DFT results

We ran r2SCAN on HfV5 (P2/m, #10) and found that its density of states within about 0.4 eV of the Fermi level is 1.535 states/eV per atom.
We ran HSE06 on a neutral vacant sulfur site in Sc2CS (R-3m, #166) (28 atoms per supercell) and found that its density of states within about 0.4 eV of the Fermi level is 0.141 states/eV per atom.
We ran rMS-RPBEl on alpha-molybdenum diboride and found that its density of states within about 0.4 eV of the Fermi level is 0.493 states/eV per atom.
When a neutral vacant titanium site (14-fold site) in Ti2Ru (P4/mmm, #123) (24 atoms per supercell) is calculated with r2SCAN, the density of states within about 0.4 eV of the Fermi level is 0.825 states/eV per atom.
When Ga2Al4N3As3 (P3m1, #156) is calculated with TASK, the density of states within about 0.4 eV of the Fermi level is 0.037 states/eV per atom.
When a neutral carbon interstitial in TiNb2Ru4Al (R-3m, #166) (32 atoms per supercell) is calculated with LDA, the density of states within about 0.4 eV of the Fermi level is 0.426 states/eV per atom.
When platinum incorporated on the gold sublattice (next to 9 Au and 3 Cu) in Au3Cu2 (R-3m, #166) (substituted fraction x = 1/21) is calculated with optB88-vdW, the density of states within about 0.4 eV of the Fermi level is 0.307 states/eV per atom.
We ran PBEsol on antimony incorporated on the tantalum sublattice in tantalum(II) oxide (Pm-3m, #221) (substituted fraction x = 1/12) (remark: doubtful: the average over energy may be far from the value at the Fermi level itself, and can even change the other way) and found that its density of states within about 0.4 eV of the Fermi level is 0.295 states/eV per atom.
When a neutral vacant oxygen site (site 2 of 3) in Ru2O5 (C2/m, #12) (28 atoms per supercell) is calculated with GAM, the density of states within about 0.4 eV of the Fermi level is 0.550 states/eV per atom.
We ran HSE03 on V4MnAl (P4/mmm, #123) and found that its density of states within about 0.4 eV of the Fermi level is 0.856 states/eV per atom.
When Ti4NiCu (P4/mmm, #123) is calculated with r2SCAN, the density of states within about 0.4 eV of the Fermi level is 0.714 states/eV per atom, the shear modulus (Hill average) is 61.02 GPa, the Young's modulus (Hill average) is 160.2 GPa, the elastic constant C11 is 236.9 GPa, the elastic constant C12 is 76.40 GPa and the elastic constant C13 is 120.6 GPa.
We ran r²SCAN-L on cadmium incorporated on the silicon sublattice in ditantalum silicide (I4/mcm, #140) (substituted fraction x = 1/8) and found that its density of states within about 0.4 eV of the Fermi level is 0.588 states/eV per atom.
When Pb substituting for Al in CoAl2 (P4/mmm) (1 in 16) is calculated with HSE06, the density of states within about 0.4 eV of the Fermi level is 0.331 states/eV per atom.
When V14MoIr (P4/mmm) is calculated with r2SCAN, the density of states within about 0.4 eV of the Fermi level is 1.285 states/eV per atom.
When a neutral native strontium interstitial in Sr3PtPd8 (C2/m, #12) (36 atoms per supercell) is calculated with LDA, the density of states within about 0.4 eV of the Fermi level is 0.595 states/eV per atom.
When HfTiSe2Te2 (P3m1, #156) is calculated with optB88-vdW, the density of states within about 0.4 eV of the Fermi level is 0.426 states/eV per atom.
We ran LDA+SOC on Mg14YSc (P4/mmm, #123) and found that its density of states within about 0.4 eV of the Fermi level is 0.530 states/eV per atom.
When Sb substituting for Se (site 2 of 2) in NbSe2 (P63/mmc) (1 in 32) is calculated with r²SCAN+D3(BJ), the density of states within about 0.4 eV of the Fermi level is 0.616 states/eV per atom.
We ran HSE06 on magnesium incorporated on the titanium sublattice in r-TiAl2 (doped with 25% magnesium) and found that its density of states within about 0.4 eV of the Fermi level is 0.309 states/eV per atom.
When a neutral C interstitial in ZrCo3Si2 (P6/mmm) (36-atom cell) is calculated with PBEsol, the density of states within about 0.4 eV of the Fermi level is 0.636 states/eV per atom.
When Y5Zr3N8 (R-3m, #166) is calculated with mBEEF, the density of states within about 0.4 eV of the Fermi level is 0.208 states/eV per atom.
When MnPd6Ni (P4/mmm, #123) is calculated with PBEsol, the density of states within about 0.4 eV of the Fermi level is 1.330 states/eV per atom, the spin polarisation near the Fermi level is -18.18 % and the largest spin moment on one atom is 3.900 μB.
We ran OFR2 on the (0001) surface of Pd2Se3 (R-3c) (8.2 Å film) and found that its density of states within about 0.4 eV of the Fermi level is 0.755 states/eV per atom.
We ran r2SCAN on indium incorporated on the zinc sublattice (next to 2 Pt and 1 Zn) in Y2PtZn3 (Pmm2, #25) (substituted fraction x = 1/24) and found that its density of states within about 0.4 eV of the Fermi level is 0.589 states/eV per atom.